First-principles data

We ran LAK on r2SCAN geometries on an H on metal at an O vacancy holding two H (charge 0) in amorphous GaZnO_x (Ga/Zn = 1/1) (remark: such values missed their lab check, which had only other elements; a learned potential made the glass; some sites include a lasting rearrangement of the glass) and found that its mean abs(C_Q) for ²H over 16 sites is 0.074 MHz, its unsigned quadrupolar coupling C_Q of the ²H nucleus, lowest value among 16 sites is 0.038 MHz, its ²H C_Q magnitude (max. of 16 sites) is 0.105 MHz and its ²H C_Q magnitude std. dev. (1σ, 16 sites) is 0.019 MHz. We ran HSE06 on r2SCAN geometries on an H on metal at an O vacancy holding two H (charge +2) in amorphous oxide with a metal composition of In:Ga:Zn = 3:1:2 (remark: such values missed their lab check, which had only other elements; a learned potential made the glass; some sites include a lasting rearrangement of the glass) and found that its mean abs(C_Q) for ²H over 7 sites is 0.048 MHz, its unsigned quadrupolar coupling C_Q of the ²H nucleus, lowest value among 7 sites is 0.028 MHz, its ²H C_Q magnitude (max. of 7 sites) is 0.070 MHz and its ²H C_Q magnitude std. dev. (1σ, 7 sites) is 0.015 MHz. When an H on metal at an O vacancy holding two H (charge 0) in amorphous InZnO_x (In/Zn = 5/1) is calculated with LAK on r2SCAN geometries (remark: such values missed their lab check, which had only other elements; a learned potential made the glass; some sites aren't minima in HSE06; some sites include a lasting rearrangement of the glass), the size of the quadrupole coupling C_Q of ²H, mean over the 5 sites where it's bonded to 1 In and 1 Zn is 0.048 MHz. When a hydroxyl's H at interstitial H (charge +1) in amorphous InGaO_x (In/Ga = 2/1) is calculated with LAK on r2SCAN geometries (remark: such values missed their lab check, which had only other elements; a learned potential made the glass; some sites include a lasting rearrangement of the glass), the size of the quadrupole coupling C_Q of ²H, mean over the 11 sites where its O is bonded to 3 In is 0.208 MHz, the magnitude of the ²H NQCC C_Q, 3-site average for O–H groups bound through O to 1 In and 1 Ga is 0.213 MHz and the magnitude of the ²H NQCC C_Q, 7-site average for O–H groups bound through O to 1 In and 2 Ga is 0.204 MHz. We ran HSE06 on r2SCAN geometries on an H on metal at an O vacancy holding two H (charge +2) in amorphous oxide with a metal composition of In:Ga:Zn = 5:1:6 (remark: such values missed their lab check, which had only other elements; a learned potential made the glass; some sites include a lasting rearrangement of the glass) and found that its mean abs(C_Q) for ²H over 7 sites is 0.064 MHz, its unsigned quadrupolar coupling C_Q of the ²H nucleus, lowest value among 7 sites is 0.042 MHz, its ²H C_Q magnitude (max. of 7 sites) is 0.088 MHz and its ²H C_Q magnitude std. dev. (1σ, 7 sites) is 0.015 MHz.